Simulation summary

Q: What does RPBE//r2SCAN+rVV10 give for the etch step (*O)2HfF2 + H2O(g) → (*O)HfF2(OH) + *OH (H2O breaking the Hf-O back bond; once the site has reacted with 1 HF; Hf in place of the reacting Si atom; the site also has a dative bond to *OH) on α-cristobalite SiO2(101) with 4.9 single silanols per nm² (1.63 nm² cell) (remark: r2SCAN+rVV10 missed its lab check on barriers)?
A: The energy barrier from the adsorbed reactants to the transition state is 0.92 eV, the transition state energy ETS referenced to the free reactants is 0.47 eV and the energy barrier for the reverse reaction, starting from an intermediate is 0.03 eV.

Task: estimate the transition-state theory on rev-vdW-DF2//r2SCAN+rVV10 result for the reaction OctSH → C8H17S* + H* (by C-H scission; OctSH = 1-octanethiol) on pristine Mo(110) (1.54 nm² cell, gas at 10 Pa) (remark: this method missed its lab check on sticking probabilities; with estimated vibrations).
Answer: log k (base 10, k in s⁻¹) for the surface reaction from the adsorbed state at 250 °C 6.0

Task: estimate the r2SCAN result for Cl substituting for Si at the coincidence interface of B20 CoSi(001) with Ti-terminated TiN(111) (substituting on the most open Si site, one solute atom per 1.15 nm², matched at 6:15 surface cells, rotated by 0°, TiN strained by 1.5% and -2.4%) (remark: not checked against measurements; an idealized interface, with no sites tried inside the TiN; may not be fully relaxed; the host has moments that may be an artifact; the interface was relaxed in a higher electronic state).
Answer: solute segregation energy, referenced to a substitutional site in bulk CoSi (negative values favour segregation) -2.75 eV

Q: What does PBE0-D3(BJ) give for the gas-phase reaction Zr(NHtBu)(NMe2)3 → Zr(NH2)(NMe2)3 + Me2C=CH2 (remark: not checked against measurements)?
A: The ΔH_rxn at 298 K is 76.6 kJ/mol and the reaction entropy at 298 K and 1 bar is 202 J/(mol K).

Task: estimate the PBE0-D3(BJ)/SMD//B3LYP-D4 with no outer waters and a literature proton hydration energy result for the reaction [Cu(C2H3N3)(H2O)5]²⁺ ⇌ [Cu(C2H2N3)(H2O)5]⁺ + H⁺ in aqueous solution (ligand, in any protonation state: 1,2,4-triazole) (remark: the same calculation in ωB97M-V/SMD missed its lab check; the method's mean absolute error on like measurements is 4.1 log units).
Answer: pKa value at 25 °C 6.3

Q: What does ωB97M-V//ωB97X-D3(BJ) give for the gas-phase reaction CoCp2 + Si(OH)(NH2)3 → Co(OSi(NH2)3)Cp + CpH (second reactant: a molecular model of a silanol on nitride; surface modeled: silicon nitride) (remark: not checked against measurements; the new group bends back onto the metal, which a surface may not allow; a ground state's spin is unsure)?
A: The ΔrH(298 K) is 42.9 kJ/mol, the Gibbs free energy of reaction at 100 °C and 1 bar is 37.7 kJ/mol, the Gibbs free energy of reaction at 200 °C and 1 bar is 37.0 kJ/mol, the Gibbs free energy of reaction at 300 °C and 1 bar is 36.6 kJ/mol and the Gibbs free energy of reaction at 400 °C and 1 bar is 36.5 kJ/mol.

Q: What does LC-ωPBE-D3(BJ)/SMD//B3LYP-D4 with no outer waters and a literature proton hydration energy give for the aqueous half-reaction [FeCl(H2O)5]²⁺ + e⁻ ⇌ [FeCl(H2O)5]⁺ (remark: the same calculation in ωB97M-V/SMD missed its lab check; the method's mean absolute error on like measurements is 0.44 V)?
A: The standard reduction potential vs. SHE is 1.53 V.

Task: estimate the HSE06 ΔSCF on r2SCAN+rVV10 geometries result for a Ga atom (in C2H7GaN; bonded to N and C, and to 2 N of the surface) of the adsorbed product of the step N-GaEt2* + NH3 → N-GaEt(NH2)* + C2H6 (earlier: GaEt3 binds at N-H and loses Et as C2H6) on NH2- and NH-covered beta-phase Si3N4(0001) (6.0 and 6.0 per nm², respectively) (coverage 0.67 per nm²) (remark: not checked against measurements; the product may have lower forms).
Answer: core-level Ga 2p3/2 binding-energy shift (relative to Ga bonded to 3 C in gaseous GaEt3) -2.07 eV

Task: estimate the rev-vdW-DF2 result for CH3O-covered Si-terminated Mo5Si3(110) (1.01 nm² cell) (remark: the surface itself rearranges; at best metastable in rev-vdW-DF2).
Answer: work function of the adsorbate-covered surface at 11.9 per nm² 2.59 eV and layer-averaged Bader charge of the adsorbates at a surface density of 11.9 nm⁻² -0.76 e

Task: estimate the ωB97X-D3(BJ) result for gaseous TiF3(NH3)⁻ (singlet, in loosely held pieces, anion of: amminetrifluorotitanium) (remark: a ground state's spin is unsure).
Answer: Hirshfeld partial charge on titanium 0.13 e, minimum Hirshfeld atomic charge q(F) -0.36 e and most positive Hirshfeld charge on a single F atom -0.35 e

Q: What does ωB97M-V/SMD//B3LYP-D4 give for aqueous-phase scission of the gallium–phosphorus bond in Ga(OH)2(H2O)-PH2 (a molecular model for GaP) by HBr (3 further explicit waters, etchant at 1 mol/L, its parts already together, a path on which the metal first binds the new group) (remark: this method missed its lab check; the change with temperature is unreliable; the metal has fewer neighbors than in many solids, so may react far more easily than its film; the metal may hold too few waters; ωB97M-V's barriers on metals are below measured ones)?
A: The ΔG‡ at 80 °C (maximum rise in G from the reactants or any prior minimum) is 74.5 kJ/mol and the base-10 logarithm of the per-bond Eyring rate in s⁻¹ at 80 °C and a pre-associated etchant concentration of 1 mol L⁻¹ is 1.8.

Task: estimate the PBEsol on HSE06 geometries result for the vacancy–Al complex (VO–AlHf) in HfO4Zr in Pc (polar orthorhombic phase, Hf and Zr in alternate (001) planes, charge 0, spin 1/2, on the O site with 2 Hf and 2 Zr at a mean 2.19 Å, about C1 symmetry, nucleus: Hf with 7 O at 2.07 to 2.25 Å, 3.77 Å from the atom with the most spin) (remark: hardly checked against measurements for such a metal; the isotropic part lacks core polarization).
Answer: A_iso(¹⁷⁷Hf) 14.4 MHz and axial part (A∥ − A_iso)/2 of the ¹⁷⁷Hf hyperfine tensor 0.57 MHz